La2CuIn7 (P4mm) | HSE06 | DOS near E$_F$ (about ±0.4 eV) 0.316 states/eV per atom
orthorhombic Au3 Bi1 Sr2 (No. 69) | r2SCAN+D3(BJ)-ATM | DOS near E$_F$ (about ±0.4 eV) 0.275 states/eV per atom
cubic W (tungsten) (No. 223), substitutional copper dopant (12-fold site), 1/32 substitution | r2SCAN+SOC | DOS near E$_F$ (about ±0.4 eV) 0.391 states/eV per atom
hexagonal Al5 W1 (No. 182), barium substituting for tungsten, 1/8 substitution | HSE06 | DOS near E$_F$ (about ±0.4 eV) 0.260 states/eV per atom
PdCu6Zn (P-6m2), Sn substituting for Zn, 1 in 6 | HISS | DOS near E$_F$ (about ±0.4 eV) 0.223 states/eV per atom
hexagonal Ga3 In1 Mg12 Zn2 (No. 174) | vdW-DF-C09 | DOS near E$_F$ (about ±0.4 eV) 0.379 states/eV per atom
L12 Ni3Ge (Pm-3m), Rh substituting for Ge, 1 in 8 | HSE06 | DOS near E$_F$ (about ±0.4 eV) 0.579 states/eV per atom
monoclinic Co7 Cu1 Nb3 Ti1 (No. 8), neutral vacant niobium site (next to 9 Co, 3 Cu, 3 Nb and 1 Ti), 36-atom supercell | r²SCAN | DOS near E$_F$ (about ±0.4 eV) 1.242 states/eV per atom